Computed values

Formula	Symmetry	Functional	Static index of refraction (electronic only)	High-frequency dielectric constant ε∞	RI at 589 nm	Zero-frequency electronic birefringence Δn(0)	Optical anisotropy Δn (589 nm)	Abbe number
Cs2 F1 O3 P1	Pnma	r²SCAN shifted to the HSE06 gap	1.56	2.44	1.58	0.021	0.022	72